formula  space group  case  functional  energy difference ΔE with respect to the unstrained lattice [meV per atom]  tangential stress [GPa]
1T-titanium(IV) sulfide  P-3m1  strained +1.5% in shear between [1-100] and [11-20]  r2SCAN+D3(BJ)  0.845  0.943